As measured, BAs (cubic, F-43m) has a bulk modulus of 148 GPa. Calculations on wurtzite boron arsenide with DFT (r2SCAN) yield a bulk modulus of 141 GPa.